{"compound": "Co2RhNi3Mg6", "space_group": "Immm, no. 71", "system": "biaxially strained by +2% in the (001) plane, cell otherwise fixed", "method": "hybrid DFT (HSE06)", "density of states within about 0.4 eV of the Fermi level [states/eV per atom]": 0.374, "energy relative to the unstrained cell [meV/atom]": 7.857, "mean in-plane stress, positive in tension [GPa]": 4.474}
{"compound": "Ti8LiPtCu2", "space_group": "C2/m, no. 12", "method": "hybrid DFT (HSE06)", "volume [Å³ per atom]": 15.6}
{"compound": "TaIrAuNi", "space_group": "I-4m2", "method": "MACE-MPA-0 (machine-learned potential)", "lowest optical phonon at the zone centre (negative if imaginary) [cm⁻¹]": 78.36}
{"compound": "TaNb2Al", "space_group": "P4/mmm", "method": "MS0", "formation energy [eV per atom]": -0.17}